DFT results

Q: What does r2SCAN+rVV10 give for initially bare Cu(111), after adsorbing 9.1 H per nm² (0.66 nm² cell) (remark: from a provisional projection)?
A: The ⟨ICOHP⟩ of intact Cu–Cu back bonds, before modification, surface Cu sites taking up 2 added H is -0.86 eV and the avg. ICOHP (Cu–Cu back bonds, intact), after modification, surface Cu bound to 2 added H is -0.73 eV.